First-principles data

Compound, Space group, Functional, Formation energy from the elements [eV atom⁻¹]
Hf₂Ti₃NbN₆, P4/mmm, r2SCAN, -1.77
Al₂CTe, I4̄2d, HSE06, -0.25
MnGe2O6, Pnnm, HSE06, -1.67
BiB₂S₄, P4/nnc, r2SCAN, -0.47
Zn₃Sn₂Te₅, Cm, r2SCAN+rVV10, -0.34
SrSnO₃, Cmcm, HSE06, -2.21
ScV₂MoC₃H, C2/m, r2SCAN, -0.54
Ir4Si3As, Cmc21, r2SCAN, -0.63
ordered MoGe₀.₅Si₀.₅, P6̄m2, r2SCAN, -0.15
C₄H₁₁NBr₂, Pnma, r2SCAN+rVV10, -0.20
SrS₂O₆, R3̄, r2SCAN, -1.82
YSc₃B₈, P6/mmm, r2SCAN, -0.83